Simulation summary

reaction Mo(CH2CHCH2)Cp(CO)* → Mo(CH2CHCH2)(CO)* + (Cp)* on Mo(111); harmonic transition-state theory on rev-vdW-DF2 (remark: this method missed its lab check on barriers; DFT didn't follow the whole path); 200 °C forward rate constant, log10(k/s⁻¹) 9.4; 300 °C forward rate constant, log10(k/s⁻¹) 10.2; 400 °C forward rate constant, log10(k/s⁻¹) 10.7; log10 of the reverse rate constant in s⁻¹ at 300 °C, per site at unit coverages 5.9
electron-impact fragmentation of CFClBr2 gas into the cation CFClBr⁺ and the atomic anion Br⁻; CCSD(T)//ωB97X-D3(BJ) (remark: not checked against measurements); thermochemical onset at 0 K 7.35 eV
Rh in Fm-3m, Ge on Rh's site; r²SCAN (remark: the same calculation in PBEsol missed its lab check); isotropic elastic dipole (positive for lattice expansion) 0.6 eV
Co + O dissociation channel of the isolated CoO molecule; r2SCAN-D4//ωB97X-D3(BJ) (remark: not checked against measurements); bond dissociation energy D_0 4.50 eV
reactant complex of the gas-phase abstraction CuCl + SiCl3 → Cu + SiCl4, spin multiplicity 2; ωB97X-D3(BJ); excess of spin-up over spin-down electrons on the first reactant's atoms 0.46
monoclinic HfO2 in P21/c, Hf vacancy, -4 charge state, 1 × 10²⁰ defects per cm³, excluding scattering by free carriers, isotropic average; r2SCAN + T-matrix and Boltzmann transport (remark: this method missed its lab check on dopants that give free carriers; the defect's scattering is probably a little low; the change in the bonds probably reaches beyond the atoms calculated; the host's anharmonic force constants fit less well than usual; a lower structure may have been missed; this charge state may not be the stable one); κ_ph at T = 200 K 11.0 W/mK; κ_ph at T = 400 K 6.78 W/mK; κ_ph at T = 600 K 5.06 W/mK
ZrCl4 adsorbed on α-cristobalite SiO2(101) with a mixed termination of 2.4 trimethylsiloxy and 2.4 OH nm⁻², molecular adsorbate, areal density 0.61 nm⁻²; r2SCAN+rVV10 (remark: distant slab atoms move, so it may depend on the cell's size; one of several forms of this termination); Bader charge on the adsorbate (net, positive for electron loss) -0.02 e; adsorption-induced vacuum level shift 0.47 eV
hydroxylated α-Al2O3(0001), with 15.3 bridging OH per nm², band of the bend of OH bonded to two Al and Hf (the lower in wavenumber of 2 such; 2 modes per cell) at the reacting site before the step O-HfCl3* + H2O → O-HfCl2(OH)* + HCl (earlier: HfCl4 binds at O-H and loses Cl as HCl), 1.4 nm² cell; rev-vdW-DF2 (remark: not checked against measurements; less sure, as it couples to atoms that were held); infrared intensity per cell for polarization perpendicular to the surface 3.1 km/mol
Ni2Al3 in P-3m1, randomly distributed Ni vacancies, 6.0 defects per 100 lattice sites, i.e. 15% of the Ni sublattice; PBEsol; RMS atomic displacement from lattice sites 0.05 angstrom; largest principal strain against the perfect crystal at equal volume (in any cell, uncertain by up to 2 points) 0.3 %
dissociation of adsorbed Al(CH3CH(CH2)CH3)2I into adsorbed Al(CH3CH(CH2)CH3)I and CH3CH(CH2)CH3 on Al/Sc-terminated Al3Sc(111); optB88-vdW//rev-vdW-DF2 (remark: the same calculation in rev-vdW-DF2 missed its lab check); transition-state energy referenced to the vapor-phase reactant -1.42 eV
gas-phase oxidative addition RhCp(CO) + CH4 → RhH(CH3)Cp(CO); ωB97M-V//ωB97X-D3(BJ); quantum tunnelling correction factor at 100 °C from the Eckart model for the highest transition state 1; quantum tunnelling correction factor at 200 °C from the Eckart model for the highest transition state 1; quantum tunnelling correction factor at 300 °C from the Eckart model for the highest transition state 1; quantum tunnelling correction factor at 400 °C from the Eckart model for the highest transition state 1
H/Ru(0001) (1 ML, fcc hollow), F atom (bonded to Ru of the surface; F-surface Ru 2.10 Å) of reacted ClF3 (split into ClF2 (on Ru) and F (on Ru)), adsorption density 0.99 nm⁻²; r2SCAN+rVV10 (remark: other products may be lower); height above the topmost non-hydrogen atom of the adsorbate-free surface 2.1 angstrom